DFT results

Formula	System	Method	Remark	Result
gas-phase ion-pair formation e⁻ + Al(MeCp)Me → AlMe⁺ + MeCp⁻ + e⁻	-	PBE0-D3(BJ)//ωB97X-D3(BJ)	not checked against measurements	thermodynamic energy threshold E_thr at 0 K 8.17 eV
amorphous indium gallium oxide with an atomic In:Ga ratio of 1:2	Ga atom (bonded to 5 O; 3.87 Å from the defect) at an O vacancy (charge 0; the missing O was bonded to 2 In and 1 Ga; nearest metals Ga at 1.6 Å, In at 1.9 Å, In at 2.4 Å, Ga at 3.0 Å and Ga at 3.4 Å)	DFT-r2SCAN	such values missed their lab check; a learned potential made the glass	⁷¹Ga quadrupole coupling C_Q (eQV_zz/h) -15.6 MHz; electric field gradient asymmetry parameter 0.89
a single Ru adatom on one layer of pseudomorphic Mo on Ru(0001)	-	r²SCAN+rVV10	not checked against measurements; the added element's arrangement is assumed	activation energy for adatom hopping along the easiest direction 0.426 eV
(10-10)-oriented β-phase Si3N4 with 3 F in place of each of 1.5 N atoms per nm² of its originally bare surface	reaction N(surface) + 3 HF(g) → 3 F(surface) + NH3(g), 1.32 nm² surface cell	HSE06//r²SCAN+rVV10	not checked against measurements; a rebuilt layer, which a real surface needn't reach	mean differential reaction energy over the range from zero to this coverage -7.54 eV; mean reaction energy between 0.8 nm⁻² and this coverage -6.34 eV
(2×1)-reconstructed Si(100) surface with each dimer atom capped by one Cl	surface Si atom (bonded to Cl and 2 Si, and to C of the adsorbate; 1.7 Å below the adsorbate-free surface's top heavy atom) beside reacted acetone (inserted into a surface Si-Si bond), coverage 0.85 × 10¹⁴ cm⁻²	HSE06 ΔSCF on r²SCAN+rVV10 geometries	other products may be lower	Si 2p3/2 core ionization energy (relative to the vacuum level of the surface with no adsorbate, calibrated using one experimental peak) 106.02 eV; binding energy offset of the silicon 2p3/2 photoemission peak from the substrate's own peak 0.95 eV
Tl-doped SiGe (F-43m, 6.25% of Ge sites substituted, 1.5×10²¹ cm⁻³)	ordered-alloy model without spin-orbit coupling, periodic arrangement of neutral dopant atoms, undoped bulk r2SCAN cell dimensions	TASK on r²SCAN geometries	the same calculation in HSE06 missed its lab check; the mass is rough, as the band is strongly mixed	hole conductivity effective mass 0.324 m₀; ħω_p 2.50 eV
amorphous In-Zn oxide (In:Zn = 1:1)	O atom (bonded to 1 In and 2 Zn at 1.93 to 2.04 Å), defect-free, quenched sample 4	DFT-r2SCAN	such values missed their lab check; a learned potential made the glass	C_Q (e²qQ/h) of ¹⁷O 3.93 MHz; electric field gradient asymmetry parameter 0.21
the hcp Ru(0001) / 7.1 Cl atoms per nm² / fcc Rh(111) junction	listed from the bottom up, strained by up to 0.3%, close-packed rows parallel	DFT-r2SCAN	an idealized interface	mean Bader charge of the interlayer's Cl atoms -0.46 e; shortest chlorine-ruthenium distance 2.41 angstrom; shortest chlorine-rhodium distance 2.37 angstrom